DFT results

zirconium tritelluride (P2_1/m, no. 11), Hf incorporated on the Zr sublattice (Hf_Zr), substituted fraction x = 1/8 by r2SCAN+D3(BJ)+SOC (remark: doubtful) => density of states within about 0.4 eV of the Fermi level 0.276 states/eV per atom